Computed values

Task: estimate the r²SCAN+rVV10 result for monoclinic Al2O3(100) on a tetragonal InGaP2(001) [zincblende (100)] substrate.
Answer: ideal work of separation 0.50 J m⁻², shortest distance across the interface 2.13 Å and interfacial dipole -0.90 eV

Q: What does r²SCAN+rVV10 give for cubic ZrN(100) on a hexagonal ZnO(10-10) substrate (remark: this method failed a lab check: work of separation)?
A: The ideal work of separation is 1.91 J m⁻².

Task: estimate the r²SCAN+rVV10 result for orthorhombic ScSi(111) on a hexagonal CdSe(11-20) substrate (remark: this method failed a lab check: work of separation).
Answer: ideal work of separation 0.93 J m⁻²

Q: What does r²SCAN+rVV10 give for orthorhombic GdAlO3(100) on an orthorhombic antiperovskite Sr3SiO(100) substrate?
A: The ideal work of separation is 1.10 J m⁻², the shortest distance across the interface is 2.37 Å and the interfacial dipole is 0.55 eV.

Q: What does r²SCAN+rVV10 give for monoclinic Y2MoO6(100) on a rhombohedral NaErS2(10-14) substrate?
A: The ideal work of separation is 0.92 J m⁻², the shortest distance across the interface is 2.25 Å and the interfacial dipole is -0.06 eV.

Q: What does r²SCAN+rVV10 give for tetragonal Sn(100) on a tetragonal MnF2(101) substrate (remark: this method failed a lab check: work of separation)?
A: The ideal work of separation is 0.39 J m⁻².

Q: What does r²SCAN+rVV10 give for TiN(001) in contact with MoC(10−10)?
A: The ideal work of separation is 2.51 J m⁻², the min(W_sep, 2γ_metal) is 2.51 J m⁻², the contact angle (CA) is 66 degrees and the equilibrium interface separation d_eq is 2.09 Å.

Task: estimate the r²SCAN+rVV10 result for cubic Co2MnSi(211) on a TiSi2(010) [Cmcm] substrate.
Answer: ideal work of separation 3.50 J m⁻², shortest distance across the interface 2.18 Å and V_CPD 0.02 eV

Q: What does r²SCAN+rVV10 give for wolframite NiWO4(120) on a rhombohedral ScBO3(10-11) substrate?
A: The ideal work of separation is 0.96 J m⁻², the shortest distance across the interface is 2.04 Å and the interfacial dipole is 1.11 eV.

Task: estimate the r²SCAN+rVV10 result for NiAl(110) in contact with Mo2B(101).
Answer: ideal work of separation 3.79 J m⁻², min(W_sep, 2γ_metal) 3.79 J m⁻², contact angle (CA) 26 degrees and equilibrium interface separation d_eq 1.59 Å

Q: What does r²SCAN+rVV10 give for Ir(111) in contact with ZrN(110) (remark: this method failed its lab check)?
A: The ideal work of separation is 3.61 J m⁻², the min(W_sep, 2γ_metal) is 3.61 J m⁻² and the contact angle (CA) is 76 degrees.

Q: What does r²SCAN+rVV10 give for rhombohedral SrZrN2(10-14) on a cubic GeTe(110) substrate?
A: The ideal work of separation is 0.93 J m⁻², the shortest distance across the interface is 1.81 Å and the interfacial dipole is -2.07 eV.

Q: What does r²SCAN+rVV10 give for cubic TlBr(100) on a PbFCl-type NdSF(001) substrate?
A: The ideal work of separation is 0.29 J m⁻², the shortest distance across the interface is 3.61 Å and the interfacial dipole is -0.68 eV.

Task: estimate the r²SCAN+rVV10 result for hexagonal MoS2(0001) on an α-SnWO4(010) substrate.
Answer: ideal work of separation 0.21 J m⁻², shortest distance across the interface 3.41 Å and interfacial dipole 0.11 eV

Task: estimate the r²SCAN+rVV10 result for tetragonal TaO2(100) on a cubic SrMg(111) substrate.
Answer: ideal work of separation 1.70 J m⁻², shortest distance across the interface 1.99 Å and V_CPD 1.67 eV

Task: estimate the r²SCAN+rVV10 result for tetragonal AlGaAs2(100) [zincblende (110)] on an orthorhombic SrHfO3(001) substrate.
Answer: ideal work of separation 1.87 J m⁻², shortest distance across the interface 1.78 Å and interfacial dipole 2.12 eV

Task: estimate the r²SCAN+rVV10 result for I4/mmm In(101) on Pmn21 TaIrTe4(001).
Answer: ideal work of separation 0.47 J m⁻², shortest distance across the interface 3.13 Å and V_CPD -0.58 eV

Q: What does r²SCAN+rVV10 give for C15 YNi2(110) on a tetragonal Cu2ZnGeSe4(101) substrate (remark: this method failed a lab check: work of separation)?
A: The ideal work of separation is 2.96 J m⁻².

Q: What does r²SCAN+rVV10 give for CuPd(110) in contact with YB6(111) (remark: this method failed its lab check)?
A: The ideal work of separation is 2.72 J m⁻², the min(W_sep, 2γ_metal) is 2.72 J m⁻² and the contact angle (CA) is 67 degrees.

Q: What does r²SCAN+rVV10 give for orthorhombic CoB(001) on a TaN(10-10) [P-62m] substrate?
A: The ideal work of separation is 4.90 J m⁻², the shortest distance across the interface is 1.47 Å and the V_CPD is 1.11 eV.

Q: What does r²SCAN+rVV10 give for β-Ta2N(10-10) on an orthorhombic ScAlN2(010) [wurtzite (10-10)] substrate (remark: this method failed a lab check: work of separation)?
A: The ideal work of separation is 2.39 J m⁻².

Q: What does r²SCAN+rVV10 give for rhombohedral Bi2Se3(0001) on a cubic BaSnO3(100) substrate?
A: The ideal work of separation is 0.40 J m⁻², the shortest distance across the interface is 2.96 Å and the interfacial dipole is -0.36 eV.

Task: estimate the r²SCAN+rVV10 result for trigonal BaMg2Sb2(0001) on a monoclinic Y2S3(10-1) substrate.
Answer: ideal work of separation 0.71 J m⁻², shortest distance across the interface 2.36 Å and interfacial dipole -0.03 eV

Task: estimate the r²SCAN+rVV10 result for Sb(0001) in contact with ThO2(111) (remark: this method failed a lab check: a work of adhesion's change between two substrates).
Answer: ideal work of separation 0.34 J m⁻² and min(W_sep, 2γ_metal) 0.34 J m⁻²